Calculated properties

1. gaseous MoCpF2, name: (cyclopentadienyl)difluoromolybdenum: binary-encounter-Bethe (BEB) theory on G0W0 levels//ωB97X-D3(BJ) (remark: not checked against measurements; a ground state's spin is unsure) electron-impact TICS at 8 eV 0.0128 Å², electron-impact TICS at 10 eV 0.294 Å², electron-impact TICS at 12 eV 1.01 Å², electron-impact TICS at 15 eV 2.59 Å², electron-impact TICS at 20 eV 6.38 Å², electron-impact TICS at 30 eV 12.1 Å²
2. Sr$_{4}$Ti$_{3}$O$_{10}$ in the Ruddlesden-Popper structure with lanthanum on strontium sites and scandium on titanium sites (2 La and 2 Sc in 2 formula units), lowest-energy arrangement among those sampled, no residual stress, space group P1, a ≤ b on the ideal RP lattice, single domain, 0 K, constant-strain conditions: r2SCAN+rVV10 with PBEsol's Born charges and ε∞ (remark: this method missed its lab check; the Ruddlesden-Popper cell can't hold tilts that may lower it; the cell is polar, so this may be a frozen ferroelectric's response) lowest principal static dielectric constant 25.0, intermediate principal static dielectric constant 80.3, max. principal static k-value 96.5
3. Mg substituting for Sc at the Σ11 (113)[1-10] symmetric tilt grain boundary in L12 Al3Sc, 0.9 solute atoms per nm²: DFT-r2SCAN shortest magnesium-aluminum distance 2.82 angstrom, shortest magnesium-scandium distance 2.87 angstrom, net atomic charge of the Mg solute from Bader analysis 1.50 e, increase in normal expansion over the pure, solute-free grain boundary -0.02 angstrom
4. elementary step *SiCl$_{3}$I → *SiCl$_{2}$I + *Cl on tetragonal-phase MoSi$_{2}$(110) with mixed Mo/Si termination: r2SCAN+rVV10//rev-vdW-DF2 (remark: the same calculation in rev-vdW-DF2 missed its lab check; the barrier may be too low, as DFT didn't follow the whole path) intrinsic activation energy of the surface step, from the adsorbed reactant 0.31 eV, saddle-point energy with respect to the gaseous reactant -1.82 eV